At the DFT (r2SCAN) level, neutral antisite Ag on the Hf sublattice (next to 9 Ag and 1 Pd) in Ag₃Hf₂Pd (P4mm) (simulation box of 24 atoms) shows a mean radial shift ⟨Δr⟩ of the defect's first neighbours (negative if inward) of 0.000 angstrom and a largest atomic shift in the host crystal of 0.110 angstrom.

At the DFT (r2SCAN) level, the (100) surface plane of ordered In₀.₈Ga₀.₂As₀.₂Sb₀.₈ (Imm2) (d_slab = 9.0 Å) shows an E_vac − E_CBM of 4.0 eV.

According to DFT-PBEsol, neutral antisite In on the As sublattice (next to 1 Ca, 3 In and 3 Sr) in As₄CaIn₂Sr₂ (P1̄) (36-atom supercell, referenced to the pure elements) has a formation energy of 1.8 eV.

According to r2SCAN0+SOC, Br substituting for I (next to 1 In, 3 K and 2 Na) in K2NaInI4 (P2/m) (6.25% Br) has a theoretical width of the largest electronic gap close to E_F of 4.256 eV and a theoretical gap between the highest occupied and lowest unoccupied levels of 4.256 eV.

At the MS-PBEl level, YScSe2 (P-3m1) shows a mean atomic volume of 23 Å3/atom.

According to MS-PBEl, the (101̄1) surface plane of As₂O₆Sr (P6₃/mcm) (d_slab = 7.9 Å) has a theoretical band gap E_g of 3.7 eV.

According to HSE06+D3(BJ), neutral antisite S on the Mo sublattice (next to 3 S and 3 Se) in Mo₂S₃Se₃W (P3m1) (simulation box of 36 atoms) (remark: doubtful) has a theoretical width of the largest electronic gap close to E_F of 0.324 eV and a total magnetic moment per cell of 2 Bohr magnetons.

At the vdW-DF2 level, substitutional Mg on the Ti site (6-fold site) in CoTi₂ (Fd3̄m) (1 out of 16) shows a substitution energy E_sub of 0.8 eV.

At the rVV10 level, substitutional W on the Ti site (site 1 of 3) in Ni₃Ti₄ (R3̄) (1 out of 16) (remark: doubtful: it includes the strain energy of another functional's geometry) shows a substitution energy E_sub of -0.4 eV.

According to DFT (r2SCAN), Cs2MgCdSbAs (I212121) has an effective mass of electrons of 0.20 m0.

At the DFT-PBEsol level, ordered Mg₀.₄Cd₀.₆Se₀.₁S₀.₃Te₀.₆ (C2) shows an E_f of -0.6 eV/atom.

According to DFT (r2SCAN), the (001) surface plane of Au₄Si (C222₁) (d_slab = 11.7 Å) has a work function of 5.0 eV.

At the AM05 level, the (101) surface plane of Cu₄MoPt₅ (P4/mmm) (d_slab = 8.2 Å) shows a D(E) averaged from about 0.2 eV below to about 0.2 eV above E_F of 0.772 states/eV per atom.

At the hybrid DFT (HSE06) level, a neutral missing Co atom (9-fold site) in Co₂In₄Sc₃ (P6̄) (simulation box of 27 atoms) shows a D(E) averaged from about 0.4 eV below to about 0.4 eV above E_F of 0.303 states/eV per atom, a spin polarization near the Fermi level of 1.73 %, a total magnetic moment per cell of 1.563 Bohr magnetons and a maximum local spin moment of 1.380 Bohr magnetons.

At the hybrid DFT (HSE06) level, Pd substituting for Cu in Be2CuGaTe4 (I-42m) (1 in 4) shows a theoretical width of the largest electronic gap close to E_F of 0.880 eV and a theoretical gap between the highest occupied and lowest unoccupied levels of 0.000 eV.

At the GW (G0W0@r2SCAN) level, substitutional Te on the I site in BrINbSe₂ (P1̄) (1 out of 6) shows a theoretical width of the largest electronic gap close to E_F of 0.825 eV and a theoretical gap between the highest occupied and lowest unoccupied levels of 0.760 eV.

According to DFT (r2SCAN), the (001) surface of NiAu2 (C2/m) (6.7 Å film) has a work function of 4.9 eV.

At the hybrid DFT (HSE06) level, the (100) surface plane of Au₃In₄Sb₂ (Immm) (d_slab = 9.3 Å) shows a work function of 4.2 eV.

According to hybrid DFT (HSE06), the (101) surface plane of PdS (palladium monosulfide) (P4₂/mmc) (d_slab = 9.1 Å) has a theoretical band gap E_g of 1.3 eV. In experiments on PdS (P42/m), the band gap is 1.6 eV (approximate, n-type).

According to PET-MAD-S 1.6 (machine-learned potential), ordered Ge₅Sn₁.₅Si₀.₅C (Cm) has a mean atomic volume of 21 Å3/atom.

At the HSEsol level, neutral antisite Ca on the Fe sublattice in CaClFeO₂ (C2/m) (simulation box of 30 atoms) (remark: not the ground state) shows a theoretical gap between the highest occupied and lowest unoccupied levels of 0.689 eV, a total magnetic moment per cell of 24 Bohr magnetons and a maximum local spin moment of 4.038 Bohr magnetons.

At the r2SCAN+SOC level, a neutral Al vacancy (site 2 of 2) in Y9Al3N2 (P-3m1) (28-atom cell) shows a D(E) averaged from about 0.4 eV below to about 0.4 eV above E_F of 0.760 states/eV per atom.

According to AM05, the (110) surface plane of Ag₃Au₈In₂ (Cmmm) (d_slab = 14.0 Å) has a work function of 4.4 eV.

At the DFT (r2SCAN) level, the (110) surface plane of AgTa₈ (I4/mmm) (d_slab = 13.6 Å) shows an average nearest-neighbour interatomic distance of 2.813 angstrom, a slab thickness between the outermost nuclei of 11.29 angstrom and a shortest interatomic distance of 2.786 angstrom.

According to DFT-PBEsol, AgAuTa₃ (I4mm) (remark: doubtful: it relaxed to a cell whose proportions differ from the given one's by over 8%) has a transverse elastic wave velocity in the polycrystal of 2.119 km/s and an elastic Debye temperature θ_D of 274.3 K.

At the DFT-PBEsol level, IrO₆Sr₃ (R3̄) (remark: not the ground state; doubtful: two programs disagree under PBEsol) shows a theoretical gap between the highest occupied and lowest unoccupied levels of 0.195 eV.

At the DFT (r2SCAN) level, CrRh₂ (P6̄2m) shows a mean atomic volume of 13 Å3/atom.

According to GAM, PdPtSi4 (Fdd2) (remark: doubtful: it relaxed to a cell whose proportions differ from the given one's by over 8%) has a mean atomic volume of 15 Å3/atom.

According to optB86b-vdW, Y3Zn2Al3 (Cmcm) has a D(E) averaged from about 0.4 eV below to about 0.4 eV above E_F of 0.706 states/eV per atom.

According to SOGGA, substitutional Sb on the Te site (site 3 of 3) in ordered Cd₀.₈Zn₀.₂Se₀.₄Te₀.₆ (C2) (1 out of 9) (remark: doubtful) has a total magnetic moment per cell of 0.160 Bohr magnetons and a maximum local spin moment of 0.023 Bohr magnetons.

At the hybrid DFT (HSE06) level, the (100) surface plane of AuCZr₂ (Cmcm) (d_slab = 6.5 Å) shows a work function of 3.4 eV.

According to PBEsol+DMFT, NiCl₂ (nickel dichloride) (P6₃mc) has a largest persistent d-electron local moment in the paramagnet of 1.871 Bohr magnetons and an instantaneous d-shell moment (maximum over sites) of 1.905 Bohr magnetons.